| crystal | space group | system | method | result |
|---|---|---|---|---|
| Ga4P3Sb | Cm | (010) face, thickness t = 5.9 Å | HSE06 | surface energy σ 0.73 J m-2 |
| Mg2RuCoSb2 | C2/c | - | vdW-DF-cx | density of states within about 0.4 eV of the Fermi energy 0.585 states/eV per atom; spin polarization near the Fermi level -0.52 %; highest spin moment of any atom 0.456 Bohr magnetons |